Fe2CoNi in P-6m2 / EAM (force field) / lowest optical-branch frequency at the BZ center (negative for an imaginary mode): 78.74 1/cm